First-principles data

compound	space group	method	N(E) within ~0.2 eV of E_F [states/eV per atom]	average electron speed at the Fermi level [10⁵ m/s]
W2VMo	Fm-3m	HSE06 hybrid DFT	0.338	8.210